First-principles data

compound & theory & remark & log10 of the rate constant in cm³ molecule⁻¹ s⁻¹ (100 °C, high-pressure limit) & log10 of the rate constant in cm³ molecule⁻¹ s⁻¹ (200 °C, high-pressure limit) & log10 of the rate constant in cm³ molecule⁻¹ s⁻¹ (300 °C, high-pressure limit) & log10 of the rate constant in cm³ molecule⁻¹ s⁻¹ (400 °C, high-pressure limit) \\
\hline
gas-phase reaction NiCl2 + HBr → NiBrCl + HCl & transition-state theory with Eckart tunneling on PBE0-D3(BJ)//ωB97X-D3(BJ) & the same calculation in ωB97M-V missed its lab check on rates; overstated, as the saddle lies below the reactants & -9.5 & -9.5 & -9.5 & -9.5 \\
the gas-phase ligand exchange Mo(CH2CHCH2)Cp(CO)2 + TiCl4 → MoCpCl(CO)2 + Ti(CH2CHCH2)Cl3 & transition-state theory with Eckart tunneling on PBE0-D3(BJ)//ωB97X-D3(BJ) & not checked against measurements & -36.3 & -31.8 & -28.9 & -26.8 \\
gas-phase ligand exchange between InCl3 and SiH(CH3)3 to form InHCl2 and SiCl(CH3)3 & transition-state theory with Eckart tunneling on PBE0-D3(BJ)//ωB97X-D3(BJ) & not checked against measurements & -20.6 & -19.3 & -18.5 & -17.9 \\
the gas-phase oxidative addition Rh(EtCp)(CO) + HF → RhH(EtCp)F(CO) & transition-state theory with Eckart tunneling on PW6B95-D3(BJ)//ωB97X-D3(BJ) & the same calculation in ωB97M-V missed its lab check on rates; may be far slower at low pressure & -15.7 & -15.2 & -14.9 & -14.7 \\